Calculated properties

Compound  Space group  Case  Functional  Remark  Result
C  Fd-3m  As_C–Cᵢ center, charge -1, Cs symmetry, atom: the defect's C, with 3 C as neighbours  r2SCAN meta-GGA  the defect has a further local mode, which wasn't calculated  largest principal self-force constant with all other atoms frozen 103.1 eV/Å²; middle eigenvalue of the on-site force-constant matrix with all other atoms held fixed 82.4 eV/Å²; on-site force constant along the softest direction (all other atoms fixed) 7.66 eV/Å²
bare Cu2O(111)  -  surface O atom (bonded to 3 Cu, and to Si of the adsorbate; 0.3 Å above the adsorbate-free surface's top heavy atom) beside reacted Si2Cl6 (split into Cl4Si2 (on Cu and O) and 2 × Cl (on Cu)), coverage 0.81 per nm²  r²SCAN on r²SCAN+rVV10 geometries  another termination may be more stable; the surface is metastable, as it has a lower form; other products may be lower  ground-state QTAIM charge of O -1.44 e
4H-CSi  -  N_C–V_C center, one C(h) and one C(k) site, total magnetic moment 0 μB in charge state +1 and 1 μB in charge state 0, metastable configuration for charge 0  HSE06 hybrid DFT  such energies were too low in their lab check  vertical emission energy for recombination of a conduction band electron with the defect in charge state +1 0.35 eV; vertical photoionisation energy for electron release from charge state 0 1.64 eV; Eem for hole capture at q = 0 (vertical, if radiative) 1.50 eV; vertical photoionization energy for hole emission from charge state +1 2.79 eV
gas-phase formation of Zr(CH₃CH₂O)Cl₃ and HCl from ZrCl₄ and CH₃CH₂OH by protonolysis  -  -  ωB97X-D3(BJ)  -  Zr–Cl bond distance (reacting bond, first reactant) 2.31 Å; Zr–Cl Mayer bond order in the first reactant (reacting bond) 1.12; first reactant's Hirshfeld charge on zirconium 0.63 e; length of the reacting H–O bond in the second reactant 0.96 Å; BO_Mayer(H–O) of the reacting bond in reactant 2 0.98
pristine C54 TiSi₂(001)  -  C atom (bonded to H and 2 C, and to Ti of the surface) of intact adsorbed RuCp2, at a coverage of 0.64/nm²  PBEsol ΔSCF on r²SCAN+rVV10 geometries  not checked against measurements; the thin slab distorts; the surface is metastable, as it has a lower form; partly dissociated, with a bond stretched by over 18%; a bond of the surface opens  work-function-corrected C 1s BE shift (adsorbate-free surface Φ added) relative to C bonded to H, 2 C and Ru in gas-phase Ru(C5H5)2 -2.58 eV
regular Si-N bond near the interface of Si₃N₄ on the polar faces of Al₀.₂₅Ga₀.₇₅N  -  1.1 Å into the amorphous Si3N4 from interface 2, the N face, (000-1), of Al0.25Ga0.75N against Si3N4, total charge 0, reaction: among the atoms of Si-N + a free H atom, a step that forms N-H  r²SCAN+rVV10  one path at one site in one model; a more direct path may be much lower; an end point may not be fully relaxed; more than one step, with one saddle converged; not checked against measurements  transition-state energy with respect to the separated neutral site and free H atom -0.46 eV
monoclinic HfO₂  P2₁/c  W_Hf–Zr_Hf center, 0 charge state, S = 1, near-C1 symmetry  HSE06 hybrid DFT  -  spin population summed over all Hf atoms 0.05 electrons; spin population summed over all O atoms 0.42 electrons; spin population summed over all W atoms 1.52 electrons; spin population summed over all Zr atoms 0.01 electrons
diffusion of N toward the bulk at the Al/Ir-terminated IrAl(110) surface  -  5.9 N/nm² (3/cell), weakest-bound adatom, surface → subsurface (≤ 2.15 Å deep), most stable site of each, rest on the surface  rev-vdW-DF2 + harmonic transition-state theory  not checked against measurements; the layer reconstructs the surface, and other reconstructions may be lower; metastable, as a structure with two adatoms bonded lies lower; a lower route may have been missed; the saddle leads to a state with another adatom moved  log10 of the rate coefficient in 1/s at 200 °C -6.1; log10 of the rate coefficient in 1/s at 300 °C -2.8; log10 of the rate coefficient in 1/s at 400 °C -0.4
Si(100)-(2×1), with one Cl on each dimer atom  -  one impact of a neutral 5 eV F atom, incident along the normal, on a line that passes 1.91 Å from Si 1.2 Å below the top and 0.14 Å from Si 2.5 Å below the top, slab at 0 K, at the moment of the greatest force on the projectile  r2SCAN meta-GGA  not checked against measurements; one trajectory, not a mean  potential energy relative to the slab at rest and the projectile at infinity 2.21 eV
HfCp(NMe2)3 adsorbed on bare TiN(111), ending in Ti  -  molecular adsorption, coverage 0.68 nm⁻²  r²SCAN+rVV10  partly dissociated, with a bond stretched by over 18%; may include a change of the slab's magnetic state; the slab's magnetism is unchecked; the slab's magnetism is probably much exaggerated; at best metastable, as a reacted form is lower in r2SCAN+rVV10  d_min(Hf_ads-Ti_surf) 2.90 Å; d_min(N_ads-Ti_surf) 2.25 Å; d_min(H_ads-Ti_surf) 2.20 Å; maximum adsorption-induced Hf–C bond length change 2.293 Å; largest change in C-C bond length on adsorption 0.154 Å
cleavage of the ZrF₃(C₂H₄)–F bond in gas-phase ZrF₄(C₂H₄)  -  -  CCSD(T)//ωB97X-D3(BJ)  not checked against measurements  D_0 6.13 eV
SiH₂CH₃ on Si-terminated Mo₃Si(110) with 11.1 C atoms per nm² preadsorbed  -  1.35 nm² surface supercell  optB88-vdW//rev-vdW-DF2  the same calculation in rev-vdW-DF2 missed its lab check on clean surfaces; the surface itself rearranges; the layer rearranges into a lower form than its reference; may include a further rebuilding of the surface  formation energy taking CH₄(g), SiH₄(g) and H₂(g) as reference states -0.54 eV; adsorption energy difference from the bare surface (positive if weaker) 0.35 eV
a-InGaZnO₄ with OH coverage of 6.9 nm⁻²  -  C atom (bonded to 2 H, N and C) of intact adsorbed (3-dimethylaminopropyl)dimethylindium, at a coverage of 0.86/nm²  HSE06 ΔSCF on r²SCAN+rVV10 geometries  its lab check passed, but had no case like this; one small patch, and a learned potential made the glass; the surface is metastable, as it has a lower form; partly dissociated, with a bond stretched by over 18%; a bond of the surface opens  EB(C 1s) (adsorbate-free surface E_vac = 0, calibrated to one experimental line) 290.44 eV
β-ZrF4(100) with one added ZrF4 unit  -  reaction Zr* + 4 F* + 2 HCOOH(g) → ZrF2(HCOO)2(g) + 2 HF(g) at the added Zr atom (originally bonded to 6 F), 1.54 nm² cell  HSE06-D3(BJ)//r²SCAN+rVV10  r2SCAN+rVV10 missed its lab check on which materials etch  overall reaction energy per atom removed 2.07 eV
a parallel bilayer of GaSe-type AlSe in AbbA AbbA stacking  -  sites lettered from the bottom, anions in capitals  DFT-LDA  not checked against measurements  sliding energy measured from the AbbA BccB registry 50.08 meV per unit cell; spacing of the atomic planes bounding the van der Waals gap 3.836 Å
AlAs  -  C_As–Hᵢ center, charge -2, atom: As with 4 Al at 2.44 to 2.74 Å, 3.8 Å from the defect  PBEsol ΔSCF on r²SCAN geometries  such values missed their lab check; one k-point can split like atoms by about 0.3 eV  ΔBE(As 3d) vs. defect-free bulk -0.83 eV